First-principles data

Within EAM (force field), L12 CoPt<sub>3</sub> (remark: without LO-TO splitting) is found to have a highest optical phonon frequency at Γ of 207 1/cm.
Pb<sub>3</sub>CdS<sub>2</sub>Se<sub>2</sub> (space group R3m) was studied in DFT-PBEsol (remark: without LO-TO splitting), where its highest optical phonon frequency at Γ equals 228 1/cm.
Within DFT-PBEsol, NaAgYInI<sub>6</sub> (space group R3) (-2% (0001) biaxial strain) (remark: without LO-TO splitting) is found to have a highest optical phonon frequency at Γ of 164 1/cm.
Within DFT-PBEsol, Mg2Pd3Sb (space group P-3m1) (+2.4% biaxial strain in the (0001) plane) (remark: without LO-TO splitting) is found to have a highest optical phonon frequency at Γ of 268 1/cm.